First-principles data

formula  symmetry  case  method  remark  isotropic ¹¹⁹Sn hyperfine coupling constant A_iso [MHz]  anisotropic ¹¹⁹Sn hyperfine coupling constant b (A∥ = a + 2b) [MHz]
rutile SnO2  P42/mnm  Mg on Sn's site, charge -1, spin 1/2, about Cs symmetry, nucleus: Sn with 6 O at 2.02 to 2.09 Å, 4.78 Å from the atom with the most spin, mean of 2 alike  DD-PBE0 on HSE06 geometries  the isotropic part lacks core polarization  15.9  -1.17